First-principles data

| compound | symmetry | case | method | remark | result |
|---|---|---|---|---|---|
| zinc-blende Si0.5Ge0.5 | F-43m, cubic | defect pair of a F interstitial and substitutional Sn on the Ge site, an ordered alloy, charge +1, C1 but nearly Cs symmetry, local vibrational mode: the 4th highest of 5 found about its light atoms, in a phonon gap | r2SCAN meta-GGA | the defect has a further local mode, which wasn't calculated | modal KE fraction (nearby Si, higher value of 2) 0.26; kinetic energy fraction of the mode localized on a Si neighbor at 1.68 Å from the defect F 0.20; proportion of the vibrational mode's kinetic energy localised on the fluorine of the defect 0.15; fractional contribution of a nearby silicon atom to the kinetic energy of the mode (lesser of 2 such contributions) 0.11; kinetic energy fraction of the mode localized on a Sn neighbor at 2.14 Å from the defect F 0.03 |
| beta-Ga2O3 | C2/m, monoclinic | defect pair of substitutional Si on the Ga site and substitutional Li on the Ga site, charge -1, at a 4-fold site of Ga and a 6-fold site of Ga, C1 symmetry, local vibrational mode: the 4th highest of 4, mostly of atoms other than the defect's Si | r2SCAN meta-GGA | may lie within the host's longitudinal optical band | mode kinetic energy fraction on O at 1.67 Å from the defect's Si 0.40; mode kinetic energy fraction on O at 1.66 Å from the defect's Si 0.19; proportion of the vibrational mode's kinetic energy localised on the silicon of the defect 0.09; mode kinetic energy fraction on O at 1.65 Å from the defect's Si 0.07; mode kinetic energy fraction on O at 1.61 Å from the defect's Si 0.06 |
| 2H-MoS2 | P63/mmc | C on S's site next to P on S's site, 2H polytype, at the measured lattice, charge -1, C3v symmetry, local vibrational mode: the 2nd highest of 2 | r2SCAN meta-GGA | - | proportion of the vibrational mode's kinetic energy localised on the carbon of the defect 0.75; squared amplitude of the normalized mass-weighted eigenvector on a Mo atom 2.01 Å from the defect C, largest of 3 such values 0.05; squared amplitude of the normalized mass-weighted eigenvector on a Mo atom 2.01 Å from the defect C, 2nd largest of 3 such values 0.05; mode KE fraction on one Mo at 2.01 Å from defect C (3rd highest of 3 values) 0.05; proportion of the vibrational mode's kinetic energy localised on the phosphorus of the defect 0.04; polar angle θ of the displacement relative to c (defect C) 1 ° |
| hexagonal La2O3 | - | defect pair of substitutional Y on the La site and substitutional Al on the La site, charge 0, C1 but nearly Cs symmetry, local vibrational mode: the 3rd highest of 4 | r2SCAN meta-GGA | - | proportion of the vibrational mode's kinetic energy localised on the aluminum of the defect 0.41; mode kinetic energy fraction on O at 1.80 Å from the defect's Al 0.29; mode kinetic energy fraction on O at 1.81 Å from the defect's Al 0.24; polar angle θ of the displacement relative to c (defect Al) 87 ° |
| wurtzite GaN | - | defect pair of a native N interstitial and substitutional Al on the Ga site, charge +1, Cs symmetry, local vibrational mode: the highest of 6, mainly a stretch of N-N | r2SCAN meta-GGA | - | proportion of the vibrational mode's kinetic energy localised on the nitrogen of the defect 0.51; normalised kinetic energy distribution (KED) weight in the mode for a neighbouring N atom 1.27 Å away from the defect's N 0.49; polar angle θ of the displacement relative to c (defect N) 53 ° |
| zinc-blende ZnTe | - | defect pair of a H interstitial and substitutional Al on the Zn site, charge 0, C3v symmetry, local vibrational mode: the 2nd highest of 3, a bend or wag of H across its bond to Al, 2-fold degenerate | r2SCAN meta-GGA | - | proportion of the vibrational mode's kinetic energy localised on the hydrogen of the defect 0.99 |
| hexagonal BN | - | defect pair of a H interstitial and a B antisite on the N site, at the measured lattice, charge 0, Cs symmetry, local vibrational mode: the only one, mainly a stretch of B-H | r2SCAN meta-GGA | - | proportion of the vibrational mode's kinetic energy localised on the hydrogen of the defect 0.92; proportion of the vibrational mode's kinetic energy localised on the boron of the defect 0.08; polar angle θ of the displacement relative to c (defect H) 45 ° |
| diamond-cubic Ge | Fd-3m, cubic | defect pair of N at a substitutional site and In at a substitutional site, at the measured lattice, charge 0, C3v symmetry, local vibrational mode: the 2nd highest of 2 | r2SCAN meta-GGA | - | proportion of the vibrational mode's kinetic energy localised on the nitrogen of the defect 0.93; angle of the mode eigenvector to a ⟨111⟩ axis at the defect's nitrogen atom 0 ° |
| cubic Y2O3 | Ia-3 | F on O's site next to interstitial H, charge 0, C1 symmetry, local vibrational mode: the highest of 3 | r2SCAN meta-GGA | - | proportion of the vibrational mode's kinetic energy localised on the hydrogen of the defect 0.98; angle of the mode eigenvector to a ⟨111⟩ axis at the defect's hydrogen atom 11 ° |
| 3C-SiC | - | defect pair of a C antisite on the Si site and substitutional Al on the Si site, 3C polytype, charge -1, Cs symmetry, local vibrational mode: the 2nd highest of 4, mostly of atoms other than the defect's C, in a phonon gap | r2SCAN meta-GGA | - | modal kinetic energy fraction (one C at 1.68 Å from the defect C) 0.39; kinetic-energy fraction of the mode carried by the higher-contributing of 2 C atoms 1.70 Å from the defect's C 0.11; fraction of the mode's kinetic energy on a C atom 1.70 Å from the defect C (smaller fraction of 2 such atoms) 0.11; proportion of the vibrational mode's kinetic energy localised on the carbon of the defect 0.06 |
| zinc-blende InP | F-43m | Be on In's site next to P on In's site, charge 0, Cs symmetry, local vibrational mode: the 3rd highest of 13 found about its light atoms | r2SCAN meta-GGA | further local modes may be missing | proportion of the vibrational mode's kinetic energy localised on the beryllium of the defect 0.73; kinetic energy fraction of the mode localized on a P neighbor at 2.27 Å from the defect Be 0.07; modal kinetic energy fraction (one P at 2.31 Å from the defect P) 0.05; fraction of the mode's kinetic energy on a P atom 2.24 Å from the defect's Be atom (larger fraction of 2 such atoms) 0.03; fraction of the mode's kinetic energy on a P atom 2.24 Å from the defect's Be atom (smaller fraction of 2 such atoms) 0.03; proportion of the vibrational mode's kinetic energy localised on the phosphorus of the defect 0.03 |
| sphalerite (ZnS) | - | substitutional P on the S site, charge 0, D2d but nearly Td symmetry, local vibrational mode: the only one, 2-fold degenerate, in a phonon gap | r2SCAN meta-GGA | the cell may be too small; may depend on the cell's size and k-points | proportion of the vibrational mode's kinetic energy localised on the phosphorus of the defect 0.28; squared amplitude of the normalized mass-weighted eigenvector on a Zn atom 2.32 Å from the defect P, largest of 4 such values 0.05; squared amplitude of the normalized mass-weighted eigenvector on a Zn atom 2.32 Å from the defect P, 2nd largest of 4 such values 0.05; mode KE fraction on one Zn at 2.32 Å from defect P (3rd highest of 4 values) 0.05; fraction of the mode's kinetic energy on a Zn atom 2.32 Å from the defect's P atom (4th largest fraction among 4 such atoms) 0.05; mode kinetic energy fraction on the top contributor of 4 nearby S atoms 0.04 |
| wurtzite AlN | P63mc, hexagonal | defect pair of a native N interstitial and a native N interstitial, charge -1, C1 symmetry, local vibrational mode: the highest of 3 found about its light atoms, mainly a stretch of N-N | r2SCAN meta-GGA | the defect has a further local mode, which wasn't calculated | mode kinetic energy fraction on one of the two defect N atoms 0.50; proportion of the vibrational mode's kinetic energy carried by the other atom of the defect's N pair 0.48; tilt of the oscillation direction away from the c-axis for one of the two N atoms of the defect complex 33 ° |
| α-SnO | P4/nmm, tetragonal | defect pair of a vacancy on the O sublattice and substitutional N on the O site, charge +1, C1 symmetry, local vibrational mode: the only one | r2SCAN meta-GGA | - | proportion of the vibrational mode's kinetic energy localised on the nitrogen of the defect 0.72; modal KE fraction (nearby O, higher value of 2) 0.09; fractional contribution of a nearby oxygen atom to the kinetic energy of the mode (lesser of 2 such contributions) 0.07; polar angle θ of the displacement relative to c (defect N) 62 ° |
| o-HfO2 | Pca21, orthorhombic | defect pair of substitutional N on the O site and substitutional La on the Hf site, charge 0, at a 4-fold site of O, C1 symmetry, local vibrational mode: the only one, mainly a stretch of O-N | r2SCAN meta-GGA | the structure may be metastable in r2SCAN; may lie within the host's longitudinal optical band | proportion of the vibrational mode's kinetic energy localised on the nitrogen of the defect 0.42; mode kinetic energy fraction on O at 1.53 Å from the defect's N 0.38 |
| monoclinic ZrO2 | - | defect pair of substitutional Sc on the Zr site and substitutional N on the O site, charge +4, at a 3-fold site of O, C1 symmetry, local vibrational mode: the 2nd highest of 2 | r2SCAN meta-GGA | the structure may be metastable in r2SCAN | proportion of the vibrational mode's kinetic energy localised on the nitrogen of the defect 0.63; mode kinetic energy fraction on O at 1.40 Å from the defect N atom (higher value of 2 such neighbors) 0.17; fraction of the mode's kinetic energy on an O atom 1.40 Å from the defect's N (smaller fraction of 2 such atoms) 0.08; mode kinetic energy fraction on O at 1.50 Å from the defect's N 0.04 |
| bromellite (BeO) | - | defect pair of a H interstitial and substitutional B on the Be site, charge -4, C1 symmetry, local vibrational mode: the 2nd highest of 2, a bend or wag of H across its bond to B | r2SCAN meta-GGA | the structure may be metastable in r2SCAN | proportion of the vibrational mode's kinetic energy localised on the hydrogen of the defect 0.85; proportion of the vibrational mode's kinetic energy localised on the boron of the defect 0.06; mode kinetic energy fraction on O at 1.52 Å from the defect's B 0.06; polar angle θ of the displacement relative to c (defect H) 70 ° |
| zinc-blende GaSb | F-43m, cubic | defect pair of a H interstitial and substitutional Si on the Sb site, charge 0, C3v symmetry, local vibrational mode: the 4th highest of 4 | r2SCAN meta-GGA | - | proportion of the vibrational mode's kinetic energy localised on the silicon of the defect 0.80; kinetic energy fraction of the mode localized on a Ga neighbor at 1.77 Å from the defect H 0.07; squared amplitude of the normalized mass-weighted eigenvector on a Ga atom 2.42 Å from the defect Si, largest of 3 such values 0.04; squared amplitude of the normalized mass-weighted eigenvector on a Ga atom 2.42 Å from the defect Si, 2nd largest of 3 such values 0.03; mode KE fraction on one Ga at 2.42 Å from defect Si (3rd highest of 3 values) 0.03; angle of the mode eigenvector to a ⟨111⟩ axis at the defect's silicon atom 0 ° |
| wurtzite ZnO | P63mc, hexagonal | substitutional S on the O site, charge 0, C3v symmetry, local vibrational mode: the 2nd highest of 2, mainly a stretch of Zn-S, in a phonon gap | r2SCAN meta-GGA | - | proportion of the vibrational mode's kinetic energy localised on the sulfur of the defect 0.65; kinetic energy fraction of the mode localized on a Zn neighbor at 2.25 Å from the defect S 0.14; squared amplitude of the normalized mass-weighted eigenvector on a Zn atom 2.24 Å from the defect S, largest of 3 such values 0.03; squared amplitude of the normalized mass-weighted eigenvector on a Zn atom 2.24 Å from the defect S, 2nd largest of 3 such values 0.02; mode KE fraction on one Zn at 2.24 Å from defect S (3rd highest of 3 values) 0.02; polar angle θ of the displacement relative to c (defect S) 1 ° |